DFT results

SrLaAg2P2 [P-3m1, No. 164] | r2SCAN+SOC | average volume per atom: 23.0 Å3/atom
In4Al2AsSb5 [P3m1, No. 156], +1% isotropic strain within the (0001) plane | r2SCAN+D3(BJ) | average volume per atom: 32.0 Å3/atom
CsBrI2 [R-3m, No. 166] | TPSS | average volume per atom: 51.4 Å3/atom
BaIn2S2Se2 [Cccm, No. 66] | DFT-PBEsol | average volume per atom: 29.0 Å3/atom
Rb4ClBr3 [Pm-3m, No. 221], [110] axis strained uniaxially by -2.4% | PET-MAD-S 1.6+D3(BJ) (machine-learned potential) | average volume per atom: 39.0 Å3/atom
BaPtSi3 [I4mm] | optB88-vdW | average volume per atom: 20.3 Å3/atom
InSbS [C2/m, No. 12] | r2SCAN+D3(BJ) | average volume per atom: 29.6 Å3/atom
Cd2Hg2ZnSe5 [Cm, No. 8] | PET-OMAD-S (machine-learned potential) | average volume per atom: 27.1 Å3/atom
In2Al2N3As [Pm, No. 6], -2% isotropic strain within the (001) plane | DFT-PBEsol | average volume per atom: 14.9 Å3/atom
AlSiO3 [P-31m, No. 162] | SevenNet-0 (machine-learned potential) | average volume per atom: 11.3 Å3/atom
KAgTe [P4/nmm, No. 129] | BEEF-vdW | average volume per atom: 32.4 Å3/atom
B2NP [P-4m2, No. 115], at p = 4 GPa | DFT (r2SCAN) | average volume per atom: 8.5 Å3/atom